DFT results

r²SCAN on r²SCAN+rVV10 geometries predicts that a Cl atom (bonded to 3 Mo of the surface; one of 2 alike) of the adsorbed product of the step TiCl3* → TiCl2* + Cl* (earlier: TiCl4 dissociates at its bond to Cl) on adsorbate-free Mo(110) (θ = 0.89 nm⁻²) (remark: the product may have lower forms) has a Bader charge of Cl (ground state) of -0.65 e, a Bader charge of Cl (with the core hole, counting its charge) of -0.12 e and an adsorbate's gain of Bader electrons with the core hole (which overstates the charge transfer) of 0.52.